DFT results

intermediate 1 for NH3-assisted Si-N hydrolysis of Si(NHSiH3)2(NH2)-NH2 (Si3N4 cluster model) in water, 3 further explicit waters, etchant at 1 mol/L, associative path; at this point: adduct by B3LYP-D4/C-PCM -> d(Si–N) for the bond to the leaving group 1.861 Å, internuclear separation R(Si–O) of the new bond 1.851 Å, angle between the newly formed bond and the leaving-group bond 174 degrees
the third transition state in the aqueous cleavage of the Si-N bond of SiF3-NHSiH3 (a cluster model of silicon nitride) by HF2⁻, 6 further explicit waters, etchant at 1 mol/L, associative path; at this point: 2 H transfers by B3LYP-D4/C-PCM -> d(Si–N) for the bond to the leaving group 1.793 Å, imaginary frequency (absolute value) 980 cm^-1
first TS of aqueous OH⁻/N(CH3)4⁺-mediated Si-N bond cleavage in the silicon nitride model cluster Si(NHSiH3)(NH2)2-NHSiH3, 3 further explicit waters, etchant at 1 mol/L, its parts already together, associative path; at this point: Si-O forms by B3LYP-D4/C-PCM -> d(Si–N) for the bond to the leaving group 1.734 Å, imaginary frequency (absolute value) 122 cm^-1, r(Si–O, forming) 2.538 Å, ∠(forming bond, bond to LG) 79 degrees